{"compound": "HBr attack on a MoO2(OH)-OMoO2OH cluster representing MoO3 with Mo–O bond rupture in aqueous medium", "system": "3 additional explicit water molecules, 1 M preassociated etchant, incoming ligand binds to the metal first", "method": "r2SCAN-D4/SMD//B3LYP-D4", "remark": "this method missed its lab check; includes the metal's uptake of water; the metal may hold too few waters; forms with a further bridge, which can be much lower, were left out", "G_rel of the intermediate after coordination of a new non-water ligand to the metal and before bond cleavage (25 °C, reference: separated reactants) [kJ mol⁻¹]": -2.5, "Gibbs free energy of the product complex relative to the separated reactants at 25 °C [kJ mol⁻¹]": 18.7}
{"compound": "Si-Ge bond breaking by HF(aq) plus H3O⁺(aq) in SiGe modeled as a SiH(GeH3)2-GeH3 cluster", "system": "3 additional explicit water molecules, 1 M preassociated etchant, direct pathway without adduct formation", "method": "PBE0-D3(BJ)/SMD//B3LYP-D4", "remark": "this method missed its lab check", "relative Gibbs energy of the pre-reactive complex (25 °C, separated reactants as zero) [kJ mol⁻¹]": 28.5, "Gibbs free energy of the transition state (Si–F formation, Si–Ge cleavage, 3 H transfers) relative to the separated reactants at 25 °C [kJ mol⁻¹]": 143.7, "Gibbs free energy of the product complex relative to the separated reactants at 25 °C [kJ mol⁻¹]": -13.3}
{"compound": "F-terminated m-HfO2(-111) (18.3 F nm⁻²)", "system": "Al atom (bonded to 2 C and Cl, and to F of the surface) of intact adsorbed AlMe2Cl, adsorbed at an areal density of 0.76/nm²", "method": "r2SCAN ΔSCF on r2SCAN+rVV10 geometries", "remark": "its lab check passed, but had no case like this; the surface is metastable, as it has a lower form; its calibration, in a metal, may not carry over; a bond of the surface opens", "Al 2p3/2 BE (vs. E_vac of the adsorbate-free surface, one-point calibration to experiment) [eV]": 79.70}
{"compound": "Ge–Si oxidation by H2O2(aq) in SiGe modeled as the GeHF2-SiH3 cluster", "system": "explicit solvation by 3 extra waters, 1 molar etchant, oxidation in more than one elementary step", "method": "ωB97M-V/SMD//B3LYP-D4", "remark": "this method missed its lab check; the change with temperature is unreliable; ωB97M-V's barriers for Ge and SiGe are far above those from measured etch rates", "ΔG‡(80 °C, largest rise from reactants or any earlier minimum) [kJ mol⁻¹]": 86.9, "log10 of the Eyring rate constant per bond (s⁻¹) at 80 °C and 1 M etchant": 0.0}